the aqueous cleavage of the Si-O bond of Si(OSiH3)(OH)2-OSiH3 (a cluster model of SiO2) by HF2⁻ with NH4⁺, 3 further explicit waters, etchant at 1 mol/L, its parts already together, associative path / r2SCAN-D4/SMD//B3LYP-D4 (remark: this method missed its lab check) / maximum Gibbs energy rise from the reactants or any minimum to a later transition state at 25 °C 49.0 kJ/mol / log10 of the Eyring rate constant per bond (s⁻¹) at 25 °C and 1 M preassociated etchant 4.2